{"compound": "amorphous HfO2 with 6.7 OH/nm²", "system": "full inhibitor layer of 1,2-ethanedithiol (bound by ethanedithiol + OH* → C2H5S2* + H2O), in-plane cell area 1.19 nm², areal density of 3.3 molecules/nm²", "method": "rev-vdW-DF2//r²SCAN+rVV10", "remark": "r2SCAN+rVV10 missed its lab check on layers' densities and losses; one patch of a glass that a learned potential made; the full layer is unfavourable at 200 °C and 100 Pa", "layer-averaged reaction energy per molecule [eV]": -0.14, "reaction energy for re-adsorption of the most weakly bound molecule [eV]": 0.22}
{"compound": "Al2NiSc", "space_group": "Cmcm", "method": "DFT-PBEsol", "remark": "not checked against measurements", "Sharvin conductance per unit area through the (111) plane [×10¹⁵ S/m²]": 0.528, "orientation-averaged ballistic conductance per unit area [×10¹⁵ S/m²]": 0.477}
{"compound": "zinc-blende GaAs", "space_group": "F-43m", "system": "Ni on Ga's site, charge -1, 2 unpaired electrons", "method": "DFT-PBEsol", "remark": "its small supercell probably lowers the symmetry; from a small supercell, whose images affect the defect strongly", "separation between the nickel atom and each of its 4 nearest arsenic atoms [angstrom]": 2.31}
{"compound": "WSi2", "space_group": "I4/mmm", "system": "Cu migration by the vacancy mechanism, on Si's site, paired with a vacancy of Si", "method": "RPBE on r²SCAN geometries", "remark": "not checked against measurements; activation energies built on it missed their lab check", "migration barrier within the (001) plane [eV]": 0.58, "upper bound on the migration barrier for three-dimensional diffusion [eV]": 1.71, "highest transition-state energy among the impurity hops, referenced to the ground-state impurity–vacancy complex [eV]": 0.58}
{"compound": "one Cl atom replacing one O atom in amorphous In-Zn oxide (In:Zn atomic ratio 1:2)", "system": "O site originally coordinated by Zn (1.88 Å) and two In (2.03, 2.05 Å), EF at the CBM, referenced to ½Cl2 and ½O2", "method": "HISS", "remark": "a learned potential made the glass; not checked against measurements; one site in one model; the ion has left its site, so it's more like an interstitial near a neutral vacancy; includes a lasting rearrangement of the glass", "E_form, charge state -1 [eV]": 2.35}
{"compound": "aqueous conversion of [Zn(CH3S)(H2O)4]⁺ (distorted trigonal bipyramidal, singlet, ligand bound by 1 thiol S) to [Zn(CH3S)(H2O)3]⁺ (tetrahedral, singlet, ligand bound by 1 thiol S)", "system": "balanced by liquid water; ligand, in any protonation state: methanethiolate", "method": "r²SCAN-D4/SMD//B3LYP-D4 with no outer waters", "remark": "not checked against measurements", "standard ΔG at 25 °C [kJ/mol]": -1.5}
{"compound": "reactant complex of the gas-phase oxidative addition Ru(CH3)Cp(CO) + NH3 → RuH(CH3)(NH2)Cp(CO)", "system": "singlet state", "method": "PW6B95-D3(BJ)//ωB97X-D3(BJ)", "remark": "not checked against measurements", "ΔH_298 with respect to the isolated reactants [kJ/mol]": -106.6}
{"compound": "gas-phase reaction Hf(CH3O)3Cp + SiH3OH → Hf(OSiH3)(CH3O)2Cp + CH3OH", "system": "second reactant: a molecular model of a lone silanol, in its smallest model; surface modeled: silica", "method": "PBE0-D3(BJ)//ωB97X-D3(BJ)", "remark": "not checked against measurements", "molar reaction enthalpy ΔrH at T = 298 K [kJ/mol]": -24.6}
{"compound": "Si–O bond-breaking reaction of Si(OSiH3)3-OH (SiO2 cluster model) in water with NH2OH as the O-nucleophile", "system": "3 additional explicit water molecules, 1 M etchant, associative mechanism", "method": "ωB97M-V/C-PCM//B3LYP-D4", "remark": "this method missed its lab check", "free energy of activation ΔG_act (25 °C, max. rise from reactants or any prior minimum) [kJ/mol]": 82.0, "base-10 logarithm of the per-bond Eyring rate in s⁻¹ at 25 °C and an etchant concentration of 1 mol L⁻¹": -1.6}
{"compound": "wurtzite AlN alloyed with Be and Si at 4.17% and 4.17% of the cation sites, respectively", "system": "fully relaxed, single Al44Be2Si2N48 SQS, single domain", "method": "DFT-r2SCAN", "remark": "not checked against measurements", "C11 [GPa]": 408, "C12 [GPa]": 137, "C13 [GPa]": 104, "C33 [GPa]": 386, "C44 [GPa]": 124}
{"compound": "molybdenum", "system": "N_i, in the most stable geometry along its diffusion pathway", "method": "DFT-r2SCAN", "remark": "the same calculation in PBEsol missed its lab check", "lowest principal value of the force dipole tensor (positive when it dilates the crystal) [eV]": 6.6, "middle principal value of the elastic dipole tensor Pij (positive = expands the crystal) [eV]": 6.6, "largest principal value of the elastic dipole tensor (positive for lattice expansion) [eV]": 26.9}
{"compound": "XeF2 adsorbate on the (101) surface of α-cristobalite SiO2 with a single silanol coverage of 4.9 per nm²", "system": "coverage 0.61 per nm², reacted: split into XeOHF (with OH from the surface, unbound) and F (on Si), 1 Xe-F bond opened", "method": "r²SCAN+rVV10", "remark": "this method missed its lab check; other products may be lower", "energy of reactive adsorption from the gas phase, negative for exothermic adsorption [eV]": -0.83}
{"compound": "Ga-Zn-O in the amorphous phase (Ga:Zn at. ratio 1:5)", "system": "O atom (bonded to 4 Zn at 1.93 to 2.05 Å) (the lower in coupling of 2 such), quenched, defect-free, sample ID 2", "method": "DFT-r2SCAN", "remark": "such values missed their lab check; a learned potential made the glass", "¹⁷O quadrupole coupling constant (C_Q) [MHz]": -2.72, "electric-field-gradient (EFG) asymmetry η": 0.21}
{"compound": "non-crystalline InGaZnO4 formed by cooling at 270 kelvin per picosecond", "system": "nearest metal to an H on metal at an O vacancy holding one H (charge -1; with two electrons trapped on metals)", "method": "HSE06 on r²SCAN geometries", "remark": "such values missed their lab check; a learned potential made the glass; most sites may ionize in a larger cell; most sites include a lasting rearrangement of the glass; most sites are probably less stable than at charge +1", "zinc-67 quadrupolar coupling magnitude C_Q averaged across 7 sites where the atom is zinc [MHz]": 26.2, "min abs(C_Q) of ⁶⁷Zn over 7 sites where the atom is Zn [MHz]": 17.4, "upper end of the range of ⁶⁷Zn C_Q magnitudes across 7 sites occupied by zinc [MHz]": 44.4, "1σ variation over 7 Zn sites in the unsigned ⁶⁷Zn NMR quadrupolar coupling C_Q [MHz]": 10.1}
{"compound": "B at the Σ5 (001) twist boundary in face-centred cubic Rh", "system": "ground-state solute position, one solute per 0.72 nm² of boundary", "method": "DFT-r2SCAN", "shortest B–Rh interatomic distance involving the solute [angstrom]": 2.07, "Bader charge on the B solute atom [e]": 0.21, "Voronoi cell volume of the B solute [Å3]": 9.4}
{"compound": "amorphous Al2O3 with 7.2 OH/nm²", "system": "reaction [C4H4N]* + MoCl5 → Cl* + [C4H4N]MoCl4 at a full inhibitor layer of pyrrole (bound by pyrrole + OH* → C4H4N* + H2O; 2.7 per nm²), less one molecule per cell,, cell footprint 1.11 nm²", "method": "r²SCAN+rVV10", "remark": "not checked against measurements; in the adsorbed product the ligand only bridges to the surface; one patch of a glass that a learned potential made; the slab has a lower form", "energy of the adsorbed products relative to the separated reactants [eV]": -1.18}